Simulation summary

r²SCAN run on W_Ga-H complex near the a-HfO2/a-InGaZnO4 interface, 2.8 Å into the a-InGaZnO4 from interface 1 (remark: one site in one model; binding against interstitial H probably comes from the glass's unlike sites, not an attraction; includes a wider rearrangement of the stack; an unsure charge correction; not checked against measurements) finished: binding energy (positive if bound) relative to interstitial H 5.8 Å into the amorphous InGaZnO4, Fermi level at mid-gap of amorphous InGaZnO4 = 0.41 eV